At the PBEsol + non-self-consistent spin-orbit coupling on rescaled r2SCAN geometries level, a freestanding (0001) thin film (t = 1.04 nm) of trigonal Pt2Al3 (space group P-3m1, no. 164) (10 atomic layers, both faces Al-terminated and cut 0.97 Å above the next Pt layer) shows an electronic density of states at the Fermi energy, N(E_F) of 0.224 states/(eV atom).
At the RPBE on rescaled r2SCAN geometries level, a freestanding (10-10) thin film (t = 0.42 nm) of trigonal Ni2Al3 (space group P-3m1, no. 164) (4 atomic layers, both faces Al-terminated) shows an electronic density of states at the Fermi energy, N(E_F) of 0.317 states/(eV atom).
At the DFT-PBEsol level, amorphous Ru50Nb50 (a-Ru50Nb50) (melt-quenched) (remark: a learned potential made the glass) shows a Fermi-level density of states of 0.91 states/(eV atom).
According to LDA on PBEsol geometries, randomly distributed S_Mo substitutional defects in cubic Mo (space group Im-3m, no. 229) (12.0 per 100 lattice sites) has an electronic density of states at the Fermi energy, N(E_F) of 0.67 states/(eV atom).
At the LDA on PBEsol geometries level, amorphous Ni60Al15C25 (a-Ni60Al15C25) (melt-quenched, begun with parallel moments) (remark: some light atoms bonded to each other; a learned potential made the glass) shows a Fermi-level density of states of 0.43 states/(eV atom).
At the PBEsol + non-self-consistent spin-orbit coupling on rescaled r2SCAN geometries level, a free-standing [2-1-10] NW (diameter 0.76 nm) of trigonal Pd2Al3 (space group P-3m1, no. 164) (12 atoms per repeat, as Al7Pd5) (remark: partly reconstructed from the ideal cut) shows an electronic density of states at the Fermi energy, N(E_F) of 0.452 states/(eV atom).
According to DFT-PBEsol, randomly distributed In_Cu substitutional defects in cubic Cu (space group Fm-3m, no. 225) (5.8 per 100 lattice sites) has an electronic density of states at the Fermi energy, N(E_F) of 0.29 states/(eV atom).
At the LDA on PBEsol geometries level, randomly distributed Cu_W substitutional defects in cubic W (space group Im-3m, no. 229) (12.0 per 100 lattice sites) shows an electronic density of states at the Fermi energy, N(E_F) of 0.54 states/(eV atom).